[r²SCAN] OPbS in P2_12_12: mean distance from S to its 3 nearest neighbours = 2.609 Å
[r²SCAN] ordered PbSe0.75S1.25 in Cm: mean distance from S to its 3 nearest neighbours = 2.697 Å, mean distance from Se to its 3 nearest neighbours = 2.810 Å
[r2SCAN+D3(BJ)] W2Mo2SeS7 in P1: mean distance from S to its 3 nearest neighbours = 2.403 Å
[r²SCAN] AgAlSnTeS3 in P1: mean distance from S to its 3 nearest neighbours = 2.427 Å
[r²SCAN] Ac2Cs2SSe3 in Pm: mean distance from S to its 3 nearest neighbours = 3.032 Å, mean distance from Se to its 3 nearest neighbours = 3.141 Å
[r²SCAN] KLi2SbSe2S2 in Fmm2: mean distance from S to its 3 nearest neighbours = 2.506 Å
[r2SCAN+D3(BJ)] HfS2Se2Te in P-1: mean distance from S to its 3 nearest neighbours = 2.608 Å
[r²SCAN] ClLaO3S in P2_1/m: mean distance from S to its 3 nearest neighbours = 1.545 Å
[r²SCAN] Ag2Cd2K2S3Se in P1: mean distance from S to its 3 nearest neighbours = 2.525 Å
[r²SCAN] Hf2ZrSe5S in Cm: mean distance from S to its 3 nearest neighbours = 2.555 Å, mean distance from Se to its 3 nearest neighbours = 2.670 Å
[r2SCAN+D3(BJ)] Al2H2SSe in P1: mean distance from S to its 3 nearest neighbours = 2.317 Å
[r²SCAN] GaSScSe2TeZn in P1: mean distance from S to its 3 nearest neighbours = 2.371 Å
[r2SCAN+rVV10] Mo2S3Se2Te3W2 in Pm: mean distance from S to its 3 nearest neighbours = 2.404 Å, mean distance from Te to its 3 nearest neighbours = 2.725 Å
[r2SCAN+rVV10] Mo2SSe2Te5W2 in Pm: mean distance from S to its 3 nearest neighbours = 2.422 Å, mean distance from Te to its 3 nearest neighbours = 2.716 Å
[HSE06] ZnInAlSe2S2 in C2: mean distance from S to its 3 nearest neighbours = 2.372 Å, mean distance from Se to its 3 nearest neighbours = 2.486 Å
[r²SCAN] Au2Cs2Mg2S3Se in Cm: mean distance from S to its 3 nearest neighbours = 2.431 Å, mean distance from Se to its 3 nearest neighbours = 2.555 Å
[r²SCAN] BrS4Sb2Sc in C2/m: mean distance from S to its 3 nearest neighbours = 2.579 Å
[r2SCAN+D3(BJ)] ordered InSe0.5S0.5 in P2/m: mean distance from S to its 3 nearest neighbours = 2.533 Å, mean distance from Se to its 3 nearest neighbours = 2.635 Å
[r2SCAN+rVV10] Ge2S3Sn2Te in Pm: mean distance from S to its 3 nearest neighbours = 2.542 Å
[rVV10] PtSSe in P2/m: mean distance from S to its 3 nearest neighbours = 2.436 Å, mean distance from Se to its 3 nearest neighbours = 2.562 Å
[HSE06] GeLi2S4Sn in Cm: mean distance from S to its 3 nearest neighbours = 2.393 Å